First-principles data

Pt4BaB4 (001) [I4/m] (5.3 Å film) was studied in r2SCAN+SOC (remark: doubtful: it includes the strain energy of another functional's geometry), where its surface energy σ equals 1.37 J m⁻². Within SOGGA, Al5Rh6Hf (010) [Cmmm] (6.3 Å film) (remark: doubtful: it includes the strain energy of another functional's geometry) is found to have a surface energy σ of 2.25 J m⁻². Within hybrid DFT (HSE06), In3AuTi4 (110) [P4/mmm] (6.2 Å film) (remark: doubtful: it includes the strain energy of another functional's geometry) is found to have a surface energy σ of 1.45 J m⁻². Within PET-OMat-S (machine-learned potential), Ni2WTiSi2 (010) [P2_1/m] (9.0 Å film) is found to have a surface energy σ of 2.52 J m⁻². AuTa3 (110) [P4/mmm] (7.1 Å film) was studied in DFT (PBEsol), where its surface energy σ equals 2.37 J m⁻². Within DFT (PBEsol), the (110) surface of CsVSe3 [C2221] (6.5 Å film) is found to have a surface energy σ of 0.13 J m⁻². Sn2InCu (110) [P4/mmm] (4.5 Å film) was studied in r2SCAN+SOC, where its surface energy σ equals 0.43 J m⁻². Within PBEsol+SOC, Co3Si (100) [Pmmn] (4.0 Å film) (remark: doubtful: it includes the strain energy of another functional's geometry) is found to have a surface energy σ of 2.28 J m⁻². Ga2In3AsSb4 (100) [Imm2] (6.7 Å film) was studied in DFT (PBEsol), where its surface energy σ equals 0.52 J m⁻². Zn4Cu2Mg (0001) [R-3m] (6.2 Å film) was studied in DFT (PBEsol), where its surface energy σ equals 1.18 J m⁻². Within DFT-LDA, PdPt2La3Mg3 (10-10) [P-62m] (19.8 Å film) (remark: doubtful: it includes the strain energy of another functional's geometry) is found to have a surface energy σ of 1.16 J m⁻². Bi2CaO4 (010) [Fdd2] (11.9 Å film) was studied in DFT (r2SCAN) (remark: doubtful: it includes the strain energy of another functional's geometry), where its surface energy σ equals 0.46 J m⁻².